Relaxed structures from a DFT study of the reaction SiH3Cl* → SiH2Cl* + H* on Si-terminated tetragonal WSi2(112) precovered with 8.0 Cl per nm²

They can include metastable forms and reference structures, such as a clean host or a free molecule. Learned potentials proposed many of the starting structures, and made any amorphous part.

A slab (Cl10Si60W24), relaxed in rev-vdW-DF2 with the first 48 atoms held:
94
Lattice="12.8777 0 0 -3.2607 9.6582 0 0 0 25" pbc="T T F"
Si 3.079 3.092 6
Si 9.518 3.092 6
Si -0.154 6.311 6
Si 6.285 6.311 6
Si 3.051 9.531 6
Si 9.49 9.531 6
Si 5.51 2.3 6.67
Si 11.949 2.3 6.67
Si 2.276 5.519 6.67
Si 8.715 5.519 6.67
Si -0.957 8.739 6.67
Si 5.482 8.739 6.67
W 1.479 1.485 7.322
W 7.918 1.485 7.322
W 4.685 4.705 7.322
W 11.124 4.705 7.322
W 1.451 7.924 7.322
W 7.89 7.924 7.322
Si 3.887 0.671 7.973
Si 10.326 0.671 7.973
Si 0.654 3.89 7.973
Si 7.093 3.89 7.973
Si 3.86 7.109 7.973
Si 10.299 7.109 7.973
Si 3.085 3.098 8.643
Si 9.524 3.098 8.643
Si -0.148 6.317 8.643
Si 6.29 6.317 8.643
Si 3.057 9.537 8.643
Si 9.496 9.537 8.643
W 5.493 2.283 9.294
W 11.932 2.283 9.294
W 2.26 5.503 9.294
W 8.699 5.503 9.294
W -0.973 8.722 9.294
W 5.465 8.722 9.294
Si 1.462 1.468 9.946
Si 7.901 1.468 9.946
Si 4.668 4.688 9.946
Si 11.107 4.688 9.946
Si 1.435 7.907 9.946
Si 7.874 7.907 9.946
Si 3.893 0.676 10.616
Si 10.332 0.676 10.616
Si 0.66 3.896 10.616
Si 7.099 3.896 10.616
Si 3.866 7.115 10.616
Si 10.304 7.115 10.616
W 3.07 3.08 11.237
W -0.162 6.306 11.236
W 9.504 9.518 11.243
W 9.516 3.099 11.27
W 6.286 6.319 11.298
W 3.048 9.527 11.266
Si 11.93 2.329 11.859
Si 2.271 5.511 11.886
Si 8.729 5.513 11.911
Si -0.98 8.71 11.929
Si 5.469 2.299 12.028
Si 5.473 8.729 11.98
Si 7.892 1.539 12.575
Si 1.55 1.43 12.663
Si 11.167 4.726 12.711
Si 1.407 7.868 12.709
Si 7.919 7.979 12.681
Si 4.645 4.656 12.834
W 10.359 0.729 13.135
W 3.803 7.115 13.136
W 3.927 0.647 13.216
W 0.7 3.903 13.152
W 7.144 3.9 13.182
W 10.326 7.15 13.18
Si 3.042 3.098 13.844
Si 6.521 6.186 13.8
Si 9.56 3.081 13.858
Si 3.054 9.45 13.867
Si -0.413 1.875 14.177
Si -0.431 6.014 14.37
Si 9.132 9.113 14.445
Si 2.068 5.794 14.47
Si -0.777 8.621 14.519
Si 8.978 5.416 14.566
Si 8.524 0.349 14.717
Cl 5.25 7.009 15.316
Cl 6.272 3.034 15.441
Si 4.606 1.418 15.474
Cl -0.906 5.286 16.304
Cl 2.382 5.768 16.533
Cl 8.593 8.897 16.46
Cl 8.583 5.343 16.614
Cl -0.956 8.655 16.593
Cl 8.659 0.765 16.733
Cl 3.32 2.465 16.777
Cl 5.474 0.108 16.865
